4H-SiC, Vac_{Si}-Ge_{Si} complex, on the hexagonal site of Si and the hexagonal site of Si, net spin 3 μB at charge -1 and 2 μB at charge -2, in a metastable form at charge -2 by DD-r2SCAN (remark: the spin is unsure; the pair isn't bound at some charges; such values missed their lab check) → Franck–Condon relaxation energy in charge state -1 after a vertical transition from charge state -2 0.37 eV, dimensionless Huang–Rhys coupling constant S for the defect relaxing in charge state -1 from its charge -2 geometry 5.7, effective harmonic phonon energy of the q = -1 potential energy curve in the -1/-2 configuration coordinate diagram 58 meV, Franck–Condon relaxation energy in charge state -2 after a vertical transition from charge state -1 0.38 eV, dimensionless Huang–Rhys coupling constant S for the defect relaxing in charge state -2 from its charge -1 geometry 5.5, effective harmonic phonon energy of the q = -2 potential energy curve in the -1/-2 configuration coordinate diagram 62 meV
cubic diamond (C), W_{C}, net spin 0 μB at charge +2 and 1 μB at charge +1 by DD-r2SCAN (remark: such values missed their lab check) → Franck–Condon relaxation energy in charge state +2 after a vertical transition from charge state +1 0.87 eV, dimensionless Huang–Rhys coupling constant S for the defect relaxing in charge state +2 from its charge +1 geometry 28, effective harmonic phonon energy of the q = +2 potential energy curve in the +2/+1 configuration coordinate diagram 31 meV, Franck–Condon relaxation energy in charge state +1 after a vertical transition from charge state +2 0.91 eV, dimensionless Huang–Rhys coupling constant S for the defect relaxing in charge state +1 from its charge +2 geometry 40, effective harmonic phonon energy of the q = +1 potential energy curve in the +2/+1 configuration coordinate diagram 23 meV
GaN, Ga_{i}-P_{N} complex, net spin 0 μB at charge +3 and 1 μB at charge +2, in a metastable form at charge +2 by HSE06 (remark: one charge is never the lowest (negative U); such values missed their lab check) → Franck–Condon relaxation energy in charge state +3 after a vertical transition from charge state +2 0.69 eV, dimensionless Huang–Rhys coupling constant S for the defect relaxing in charge state +3 from its charge +2 geometry 17, effective harmonic phonon energy of the q = +3 potential energy curve in the +3/+2 configuration coordinate diagram 36 meV, Franck–Condon relaxation energy in charge state +2 after a vertical transition from charge state +3 0.58 eV, dimensionless Huang–Rhys coupling constant S for the defect relaxing in charge state +2 from its charge +3 geometry 15, effective harmonic phonon energy of the q = +2 potential energy curve in the +3/+2 configuration coordinate diagram 33 meV
CuAu-I ordered InGaAs2, As_{Ga}, net spin 0 μB at charge +2 and 1 μB at charge +1 by HSE06 (remark: such values missed their lab check) → Franck–Condon relaxation energy in charge state +2 after a vertical transition from charge state +1 0.17 eV, dimensionless Huang–Rhys coupling constant S for the defect relaxing in charge state +2 from its charge +1 geometry 9.4, effective harmonic phonon energy of the q = +2 potential energy curve in the +2/+1 configuration coordinate diagram 17 meV, Franck–Condon relaxation energy in charge state +1 after a vertical transition from charge state +2 0.17 eV, dimensionless Huang–Rhys coupling constant S for the defect relaxing in charge state +1 from its charge +2 geometry 9.7, effective harmonic phonon energy of the q = +1 potential energy curve in the +2/+1 configuration coordinate diagram 17 meV